Simulation summary

Calculations on MgHg2 (I4/mmm) with r2SCAN yield a ΔH_f of -0.13 eV atom⁻¹. In the lab, it shows a formation enthalpy of -60.5 kJ/mol (298 K, Knudsen effusion mass spectrometry).
Calculations on monoclinic Co4Al13 (110) (C2/m) (nonmagnetic calculation) with r2SCAN yield an E_surf of 1.51 J m-2.